Calculated properties

| Formula | Symmetry | Method | V/N [Å^3/atom] |
|---|---|---|---|
| Na10O3Cl4 | I4/mmm, no. 139 | r2SCAN | 18.6 |